[HSE06 hybrid DFT] orthorhombic BaClBr (space group Pnma, orthorhombic), neutral antisite Cl on the Br sublattice (Cl_Br), 24-atom cell, from the pure elements: ΔE_f = -0.38 eV
[SevenNet-0 (machine-learned potential)] MgIn2GeO6 (space group R3), neutral Mg-on-In antisite (site 1 of 2), 40-atom cell, from the pure elements: ΔE_f = -1.44 eV
[HSE06 hybrid DFT] tetragonal Mg14AgIn (space group P4/mmm, tetragonal), neutral interstitial N atom (N_i), 32-atom cell, from the pure elements (remark: doubtful: it includes the strain energy of another functional's geometry): ΔE_f = -1.19 eV
[HSE06 hybrid DFT] trigonal K2Mg2Si2O7 (space group P-31m, trigonal), neutral Mg vacancy defect (Vac_Mg), 39-atom cell, from the pure elements (remark: doubtful: it includes the strain energy of another functional's geometry): ΔE_f = 10.73 eV
[DFT (PBEsol)] tetragonal Ba2Au5Ge3 (space group P-4m2, tetragonal), neutral Au vacancy defect (Vac_Au) (site 4 of 4), 30-atom cell, from the pure elements: ΔE_f = 0.73 eV
[DFT-LDA] orthorhombic Na3Ca2TaO6 (space group Fddd, orthorhombic), neutral interstitial Cu atom (Cu_i), 24-atom cell, from the pure elements (remark: doubtful: it includes the strain energy of another functional's geometry): ΔE_f = 4.44 eV
[SevenNet-l3i5+D3(BJ) (machine-learned potential)] trigonal InAl5P2As4 (space group P3m1, trigonal), neutral In vacancy defect (Vac_In), 48-atom cell, from the pure elements: ΔE_f = 0.80 eV
[OFR2] WGeSi (space group I4mm), neutral W vacancy (next to 5 Ge and 5 Si), 36-atom cell, from the pure elements (remark: doubtful: it includes the strain energy of another functional's geometry): ΔE_f = 2.53 eV